Crystal & Symmetry & Method & Remark & Result \\
\hline
BaSrAgGe$_3$ & Fmmm & r2SCAN & - & states at the Fermi level 0.14 per eV per atom \\
V2Ru3Zn & P4/mmm & r2SCAN & - & unscreened plasma energy of free electrons 3.42 eV; least unscreened plasma energy over polarisations 1.28 eV; lowest plasmon 13.49 eV; sunlight absorbed by an opaque piece 38 %; daylight through a 10 nm film 7 %; width of hyperbolic range 0.11 eV \\
CaHI & P4/nmm & r2SCAN & - & r2SCAN gap without the coupling 3.67 eV \\
K$_2$Cd$_2$SeS$_2$ & C2/m & r²SCAN+rVV10 & - & electron density of states mass 0.27 m_e; effective density of conduction states at 300 K 3.5e+18 per cm³; distance to the next conduction band 1.93 eV; hole mass 1.1 m_e; hole density of states mass 3.0 m_e; effective density of valence states at 300 K 1.3e+20 per cm³ \\
Bi14WO24 & I4/m & r2SCAN & - & formation energy -1.29 eV per atom \\
Hf3Zr4Fe2 & P-1 & r2SCAN & - & mean Bader charge (Hf) 0.54 e; mean Bader charge (Zr) 0.51 e; mean Bader charge (Fe) -1.84 e \\
K$_6$HgSe$_4$ & P6$_3$mc & r²SCAN+rVV10 & - & distance to the next valence band 0.08 eV \\
BaCa$_2$Ga$_2$ & I4/mmm & r2SCAN & - & colour CIELAB (L*) 77; colour CIELAB (a*) 2; colour CIELAB (b*) 4; colour CIELAB (C*) 5 \\
SrAgPuCl$_6$ & P-31c & r²SCAN+U & - & energy above hull 67 meV/atom; density 4.11 g/cm³ \\
Zr$_3$NiPtAuZn$_3$ & P-6 & r2SCAN & - & unscreened plasma energy of free electrons 3.31 eV; least unscreened plasma energy over polarisations 2.26 eV; lowest plasmon 13.69 eV; sunlight absorbed by an opaque piece 42 %; daylight through a 10 nm film 17 %; width of hyperbolic range 0.00 eV \\
Cd[B(OH)4]2·2H2O & P2/c & r²SCAN+rVV10 & - & hole mass (at 4° from [101]) 4.8 m_e; hole mass (along b) 5.3 m_e; hole mass (at 3° from [10−1]) 9.4 m_e \\
Ba$_2$Fe$_2$OS$_2$F$_2$ & I4/mmm & r2SCAN & - & electron density of states mass 16 m_e; effective density of conduction states at 300 K 1.6e+21 per cm³; distance to the next conduction band of its spin 0.57 eV; hole mass 5.9 m_e; hole density of states mass 6.9 m_e; effective density of valence states at 300 K 4.5e+20 per cm³ \\
C$_{16}$H$_{17}$BrO$_4$ & P2$_1$ & r²SCAN+rVV10 shifted to the HSE06 gap & - & onset of direct absorption at 1 per μm 4.41 eV; theoretical onset above band gap 0.00 eV; onset of direct absorption at 10 per μm 4.41 eV; direct absorption at 589 nm 0.00 per μm; efficiency of an ideal solar cell 0.5 μm thick by direct absorption 0.0 % \\
Cu$_4$Si & I4/m & r2SCAN & - & formation energy -0.05 eV per atom \\
C7H9NOS & P21/c & r²SCAN+rVV10 & - & electron mass (along a) 1.4 m_e; electron mass (normal to the ab plane) 7.1 m_e; electron mass (along b) 11 m_e \\
Y$_2$NiGe$_3$ & P6/mmm & r2SCAN & metallic, and in good metals electrons carry most of the heat & bulk over shear modulus 1.51; longitudinal sound speed 5.37 km/s; transverse sound speed 3.19 km/s; mean sound speed 3.53 km/s; Debye temperature 390 K; minimum lattice thermal conductivity 0.90 W/(m K) \\
AgHgSF & Pmma & r2SCAN & - & mean Bader basin volume (Ag) 20.6 Å³; mean Bader basin volume (Hg) 26.7 Å³; mean Bader basin volume (S) 22.5 Å³; mean Bader basin volume (F) 17.1 Å³ \\
Ba$_3$Sr$_3$AgZn$_2$ & P-62m & r2SCAN & - & states at the Fermi level per eV per atom of its element (Ba 5d) 0.88; states at the Fermi level per eV per atom of its element (Sr 4d) 0.85; states at the Fermi level per eV per atom of its element (Ag 4d) 0.020; states at the Fermi level per eV per atom of its element (Zn 3d) 0.004 \\
InGa$_6$Sn & Amm2 & r2SCAN & - & nearest neighbours (Ga–Ga) 2.63 Å; nearest neighbours (Ga–Sn) 2.72 Å; nearest neighbours (In–Ga) 2.81 Å \\
V4W3Cr2 & C2/m & r2SCAN & - & colour CIELAB (L*) 81; colour CIELAB (a*) -1; colour CIELAB (b*) 0.00; colour CIELAB (C*) 1 \\
Li$_2$CoCrO$_4$ & P2/m & r²SCAN+U shifted to the HSE06 gap & - & onset of direct absorption at 1 per μm 3.86 eV; theoretical onset above band gap 0.20 eV; onset of direct absorption at 10 per μm 4.01 eV; direct absorption at 589 nm 0.00 per μm; efficiency of an ideal solar cell 0.5 μm thick by direct absorption 0.2 % \\
LiAgGeF$_6$ & P-31c & r²SCAN shifted to the HSE06 gap & - & onset of direct absorption at 1 per μm 5.21 eV; theoretical onset above band gap 0.59 eV; onset of direct absorption at 10 per μm 8.30 eV; direct absorption at 589 nm 0.00 per μm; efficiency of an ideal solar cell 0.5 μm thick by direct absorption 0.0 % \\
sulfuryl chloride & Fdd2 & r²SCAN+rVV10 & - & electrons per atom (filled shells, S 3p) 1.6; band centre from the valence band top (filled shells, S 3p) -5.70 eV; electrons per atom (filled shells, Cl 3p) 5.1; band centre from the valence band top (filled shells, Cl 3p) -1.40 eV; electrons per atom (filled shells, O 2p) 4.7; band centre from the valence band top (filled shells, O 2p) -2.44 eV \\
La$_4$IrSi & P2$_1$/m & r2SCAN & - & nearest neighbours (La–Ir) 2.83 Å; nearest neighbours (La–Si) 3.12 Å \\